First-principles data

formula, space group, case, theory, remark, electron affinity [eV]
SnGe3, Pmm2, "(110) surface, 3.5 Å film, hydrogen-capped", HSE06, -, 2.8
Sn₃Ge₃S₄Se₈, -, ultrathin sheet, HSE06, -, 5.3
tetragonal BPSe₄, I4̄, "(100) slab, d_slab = 5.6 Å", r2SCAN, -, 4.3
GeO, -, ultrathin sheet, HSE06, -, 2.6
orthorhombic Sr₂GeO₄, Fddd, "(010) slab, d_slab = 10.4 Å", HSE06, -, 2.0
SiS₂, -, "slab model of the (010) surface, film thickness ~12 Å", HSE06, -, 3.7
monoclinic MgMnBi₂S₄Cl₂, C2/m, "(010) slab, d_slab = 7.7 Å", HSE06, not the ground state, 3.6
orthorhombic BaS₃, Aea2, "(100) slab, d_slab = 3.4 Å", PBEsol, -, 3.2
tetragonal In₄GaAsSb₄, I4̄m2, "(100) slab, d_slab = 6.7 Å", BEEF-vdW, -, 4.6
Ge2STe, -, sheet, HSE12, doubtful, 3.3
InGaTe₂, -, ultrathin sheet, LDA, doubtful, 4.2
HfTiPt₂Se₈, -, "Nb atom occupying a Pt lattice site (site 1 of 2) in a sheet, substituted fraction x = 1/4", rMS-RPBEl, -, 4.6
tetragonal AgZnVO₄, I4̄, "(100) slab, d_slab = 10.1 Å", r2SCAN, -, 4.7
trigonal Sn₂PtSe₆, P3̄1m, "ultrathin sheet, 4L", optB88-vdW, -, 4.9
orthorhombic Li₉BiSb₂, Immm, "(001) slab, d_slab = 13.9 Å", WC, -, 2.7
hexagonal SrNiO₃, P6₃mc, "(101̄0) slab, d_slab = 13.9 Å", HSE06, -, 2.3
MgZnS2, I-42d, "(110) surface, 9.8 Å film", r2SCAN, -, 3.0
triclinic ReTe₂, P1̄, "ultrathin sheet, 1L", HSE06+D3, -, 3.5
monoclinic KHgS, C2/m, "(001) slab, d_slab = 14.2 Å", r2SCAN, -, 1.8
monoclinic Ga₂AlP₃, Cc, "(010) slab, d_slab = 17.3 Å", vdW-DF-cx, -, 4.4
Hf3Zr2Se10, -, sheet, r2SCAN, -, 5.0
β-Co₂P₂O₇, -, "(110) slab, d_slab = 10.0 Å", HSE06, -, 3.3
rhombohedral In₂TeS, R3m, "ultrathin sheet, 1L", r2SCAN+SOC, doubtful, 4.6
SrNi2F6, P-31m, "(11-20) surface, 5.2 Å film", PBEsol, -, 5.2